First-principles data

Within r²SCAN molecular dynamics, the recoil ejection of MoO6S from the surface of monolayer of MoS2, then modified (added O: 5.7 per nm²) (MoO6S launched as a whole with 2.389 eV along the outward normal, its Mo having 1 bond to surface O and lying 2.66 Å below the outermost atom, 1.40 nm² surface cell, T = 0 K, single trajectory) (remark: may be off, as the trajectory didn't conserve energy well) is found to have a restoring force on the MoO6S group at t = 38.04 fs of 2.17 eV/Å, a restoring force on the MoO6S group at t = 92.04 fs of 1.16 eV/Å and a restoring force on the MoO6S group at t = 170.04 fs of 0.08 eV/Å.